cubic LiPtAl₂ [No. 225] by PBEsol -> energy of formation -0.83 eV per atom
tetragonal Cu₂ZnSiTe₄ [No. 82] by r²SCAN+rVV10 -> energy of formation -0.21 eV per atom
orthorhombic Sc₅Os₂In₄ [No. 55] by r²SCAN+rVV10 -> energy of formation -0.49 eV per atom
Zr2SiSe [P63/mmc] by r2SCAN -> energy of formation -1.01 eV per atom